Simulation summary

Formula  Symmetry  experimental value  Theory  Result
tetragonal Bi4Hg3MgBa2  P-4m2  -  r²SCAN+rVV10  density 8.98 g/cm³; cohesive energy 2.35 eV/atom; states at Fermi level 0.138 per eV per atom
K2Mn3S4  C222  K2Mn3S4 (orthorhombic): density 2.85 g/cm³ (single crystal, pycnometry)  DFT (PBE)  density 3.02 g/cm³; energy above competing phases 4 meV/atom; cohesive energy 3.79 eV/atom
cubic perovskite YbCsF3  -  -  r²SCAN+rVV10  density 6.35 g/cm³; energy above competing phases -9 meV/atom; cohesive energy 4.78 eV/atom
Np3Pt3Ga8  Immm  -  r2SCAN meta-GGA  density 11.87 g/cm³; cohesive energy 4.45 eV/atom; states at Fermi level 0.365 per eV per atom
monoclinic AlNi2LiO6  C2/m  -  r²SCAN+rVV10  density 4.46 g/cm³; energy above competing phases 76 meV/atom; cohesive energy 4.97 eV/atom
cubic RuCsBr6  F-43m  -  r2SCAN meta-GGA  density 3.91 g/cm³; cohesive energy 2.64 eV/atom
orthorhombic NiAgCs2F6  Cmmm  -  r²SCAN+U  density 5.57 g/cm³; energy above competing phases 24 meV/atom
rhombohedral Mn3Cu4LaO12  R-3  -  DFT (PBE)  density 6.27 g/cm³; energy above competing phases 51 meV/atom; cohesive energy 4.79 eV/atom; states at Fermi level 0.42 per eV per atom